DFT results

Crystal; Symmetry; Case; Method; Remark; Result
aqueous cleavage of the Si-O bond of Si(CH3)3-OSi(OH)3 (a cluster model of a silylated oxide or low-k film) by HO2⁻ (keeping its O-O bond); -; associative pathway, 3 additional explicit waters, etchant concentration 1 mol/L; ωB97M-V/C-PCM//B3LYP-D4; this method missed its lab check; "relative Gibbs energy of the pre-reactive complex (25 °C, separated reactants as zero) -16.1 kJ mol⁻¹; free energy ΔG of the reaction intermediate referenced to infinitely separated reactants (adduct, 25 °C) 45.9 kJ mol⁻¹; G_rel(TS2) at 25 °C (Si–O bond rupture, isolated reactants = 0) 60.6 kJ mol⁻¹; Gibbs free energy of the product complex relative to the separated reactants at 25 °C 4.1 kJ mol⁻¹"
β-Si3N4; P63/m; B on Si's site, charge 0, spin 1/2, about Cs symmetry, nucleus: N with 1 B at 1.58 Å and 2 Si at 1.73 Å, 2.64 Å from the atom with the most spin, mean of 2 alike; HSE06; -; p contribution to the site's PAW-sphere spin magnetisation 0.015 electrons
methylated amorphous SiO2 (a model of SiOCH), with 2.8 Si-CH3 and 1.4 OH per nm²; -; tricarbonyl(cycloheptatriene)molybdenum adsorbed, 1.45 nm² cell, gas at 10 Pa; transition-state theory on ωB97M-V//r2SCAN+rVV10; "not checked against measurements; one patch of a glass that a learned potential made; the slab may have a lower form"; log10 θ_eq of the intact molecule at 250 °C, neglecting reactions -7.3
clean Cu(111) surface; -; "reaction RuO4 → RuO3* + O* at a full inhibitor layer of (dimethylamino)dimethyl(octyl)silane (bound by SiMe2(nOct)(NMe2) → SiC12H28N* + ½ H2; 1.3 per nm²), less one molecule per cell,, in-plane cell area 1.48 nm², pressure of the gas 10 Pa"; transition-state theory on r2SCAN+rVV10; "not checked against measurements; with estimated vibrations"; "E_a(from adsorbed state, 250 °C) in the Arrhenius rate law 0.81 eV; log10 of the prefactor of the reaction from the adsorbed state in s⁻¹ at 250 °C 13.2; log10 k_fwd (k_fwd in s⁻¹, adsorbed reactant) at 250 °C 5.4; log10 of the reverse rate constant in s⁻¹ at 250 °C 9.9; log10(forward TOF / s⁻¹) at 250 °C, without the back reaction 4.2"
initially bare TiN(100), then modified (N replaced by 3 Cl: 1.4 per nm²); -; recoil ejection of Cl from the surface, T = 0 K, cell area A = 0.71 nm², outward recoil ⊥ surface, Cl bound to 4 substrate Ti atoms, height −0.95 Å relative to the topmost atom; RPBE on r2SCAN geometries; not checked against measurements; E_removal (neutral Cl to infinite separation, unrelaxed) 4.07 eV
Co(0001) with an adatom; -; reaction Co* + Hacac(g) → Co(acac)(g) + 0.5 H2(g) at the added Co atom (originally bonded to 3 Co), 1.31 nm² cell; rev-vdW-DF2//r2SCAN+rVV10; "not checked against measurements; its electronic state is in doubt"; energy change of the overall reaction per etched atom 2.08 eV
gaseous RuOF; -; -; r2SCAN-D4//PBE0-D3(BJ); a ground state's spin is unsure; energy of the quartet relative to the doublet -3.8 kJ/mol
gaseous TaH2F2⁻; -; singlet, anion of: difluorodihydridotantalum; r2SCAN-D4//ωB97X-D3(BJ); a ground state's spin is unsure; S–T gap E_triplet − E_singlet (without ZPVE) 0.07 eV